Computed values

When the reaction Ru(dmpd)2* → Ru(dmpd)* + dmpd* on Ru(10-15) precovered with 1.2 dmpd per nm² (1.69 nm² cell, dmpd: 2,4-dimethylpentadienyl) is calculated with rev-vdW-DF2 (remark: a lower path may have been missed; the saddle is mainly another motion than the bond's breaking; DFT didn't follow the whole path), the Ru–C distance in the transition state, breaking bond is 3.21 angstrom, the magnitude of the TS imaginary frequency with the slab atoms held fixed is 28 cm^-1, the q_ads(TS), net Bader charge is -0.90 e and the ZPE difference between transition state and initial state is 0.08 eV.
We ran ωB97X-D3(BJ) on the bimolecular gas-phase exchange TaHI4 + SiH4 → TaH2I3 + SiH3I and found that its Δ‡S at 298 K and 1 bar (singlet PES, referenced to separated reactants) is -147.4 J/(mol K) and its zero-point energy of the singlet transition state relative to the separated reactants is 6.1 kJ/mol.
We ran rev-vdW-DF2 on Mo(CH3NCH2) adsorbed on the Si-terminated Mo3Si(110) surface precovered with 17.7 Si atoms/nm² (in-plane cell area 1.35 nm²) (remark: the surface itself rearranges; the search may have missed a lower arrangement of the layer) and found that its shortest Mo–Si bond length between adsorbate and surface is 2.49 angstrom, its shortest molybdenum-molybdenum bond from adsorbate to surface is 3.35 angstrom, its shortest N–Si bond length between adsorbate and surface is 1.92 angstrom, its Mo-C bond length of the adsorbed species is 2.21 angstrom, its C-H bond length of the adsorbed species is 1.10 angstrom and its Mo-N bond length of the adsorbed species is 2.14 angstrom.
When a C atom (bonded to 2 C and N) of intact adsorbed aniline on bare anatase-phase TiO2 (101) substrate (coverage 0.86 × 10¹⁴ cm⁻²) is calculated with HSE06 ΔSCF on r2SCAN+rVV10 geometries, the C 1s binding energy (referenced to the vacuum level of the adsorbate-free surface, calibrated to one measured line) is 291.39 eV.
When an O atom (neighbours Zn at 1.90 Å (which has 4 O), In at 2.07 Å (5 O), In at 2.11 Å (5 O); 2.89 Å from the defect) at an O vacancy (charge +2; the missing O was bonded to 3 In and 1 Zn; nearest metals Zn at 2.1 Å, In at 2.5 Å, In at 2.6 Å, In at 2.8 Å and Zn at 3.1 Å) in amorphous In-Ga-Zn-O (In:Ga:Zn = 5:1:3) (1 eV line broadening, absolute energy scale set by the measured peak of ZnO) is calculated with r2SCAN with a full core hole (remark: such values missed their lab check; a learned potential made the glass; includes a lasting rearrangement of the glass), the location of the 5th of 6 maxima in the O K-edge absorption cross-section is 540.4 eV and the location of the 6th of 6 maxima in the O K-edge absorption cross-section is 544.3 eV.
When the reaction Ga(CH3)3(g) → Ga(CH3)2* + CH3* (dissociative adsorption; Ga(CH3)2 goes to the N atom and CH3 to the Ga atom) at two bonded surface atoms (bare Ga and bare N) on clean GaAs(110) surface (A = 1.35 nm² per surface cell) is calculated with rev-vdW-DF2//r2SCAN+rVV10 (remark: not checked against measurements), the E_rxn (product vs. separated reactants) is -1.55 eV.
When the Ca-vacancy pair (Ca_Ga–Vac_O) in monoclinic gallium sesquioxide (CN(O site) = 3 Ga at 1.91 Å on average, CN(Ga site) = 6 O at 2.00 Å on average, total moment 1 μ_B in the 0 charge state and 0 μ_B in the -1 charge state, using the metastable structure of the -1 charge state) is calculated with HISS + one-dimensional multiphonon theory with HSE06 coupling (remark: one charge is never the lowest (negative U); the host also self-traps holes; from an extrapolated curve; other routes probably dominate; such values missed their lab check badly, and real capture can be far faster), the direct multiphonon hole capture cross-section at 300 K, charge state -1 is 1.7e-24 cm².
We ran HSE06 ΔSCF on r2SCAN+rVV10 geometries on a C atom (in a molecule with no bond to the surface; bonded to H, 2 C and Ru; one of 5 alike) of intact adsorbed (2,4-dimethylpentadienyl)(ethylcyclopentadienyl)ruthenium on amorphous SiO2 with 4.1 OH per nm² (coverage 0.69 per nm²) (remark: not checked against measurements; one small patch, and a learned potential made the glass; the surface is metastable, as it has a lower form) and found that its core-level C 1s binding-energy shift (relative to C bonded to H, 2 C and Ru in gaseous Ru(EtCp)(dmpd), a mean over 5 such atoms) is 0.01 eV.
When an In atom (bonded to 5 O and 1 H; to 6 O without the defect; 2.36 Å from the defect) (the lower in shift of 2 such) at an O vacancy holding two H (charge +2; as one H on metal and a hydroxyl; the missing O was bonded to 2 In and 2 Ga; nearest metals Ga at 1.8 Å, In at 2.4 Å, Ga at 2.4 Å, In at 2.4 Å and Ga at 3.4 Å) in amorphous indium-gallium oxide (3:1 In:Ga) is calculated with r2SCAN (remark: not checked against measurements; a learned potential made the glass; without the cell's charged background, about 0.2 eV higher per unit of positive charge; with the core hole its sign may differ), the In 1s XPS binding energy shift (initial-state approximation) referenced to the mean of all In sites in the defect-free film is 0.10 eV and the In 1s binding energy shift in the initial-state approximation, relative to the same atom without the defect is 0.33 eV.
When the band of the scissor of SiH2 bonded to C and Si (one mode per cell) at the reacting site after the step SiH3CH3(g) → SiH2CH3* + H* (at an adatom and the nearest rest atom (bare Si and bare Si)) on clean Si(111)-2×2 with adatoms (1.5 nm² cell) is calculated with PBEsol (remark: not checked against measurements; the product may have lower forms), the infrared intensity per cell for polarization perpendicular to the surface is 0.7 km/mol.
We ran ωB97M-V/SMD//B3LYP-D4 on the intermediate of water-driven cleavage of the In-As linkage of the InAs cluster model In(OH)2(H2O)-AsH2 in the aqueous phase (6 further explicit waters, in pure water, hydrolysis; at this point: with the bond whole and no new group other than water on the metal) and found that its WBI of the In–As bond to the leaving group is 0.47, its central In atomic charge (IAO) is 1.46 e and its q_IAO(leaving As) is 0.29 e.
When Nb on In's site in zinc-blende InP in F-43m (net spin 0 μB at charge +2 and 1 μB at charge +1) is calculated with DD-r2SCAN (remark: such values missed their lab check), the Franck–Condon energy EFC in final charge state +2, from the ground-state geometry of initial charge state +1 is 0.16 eV, the S (q = +2, from the q = +1 geometry) is 6.5, the energy of the effective phonon mode at charge +2, 1D configuration coordinate for the +2/+1 transition is 23 meV, the Franck–Condon energy EFC in final charge state +1, from the ground-state geometry of initial charge state +2 is 0.16 eV, the S (q = +1, from the q = +2 geometry) is 6.4 and the energy of the effective phonon mode at charge +1, 1D configuration coordinate for the +2/+1 transition is 23 meV.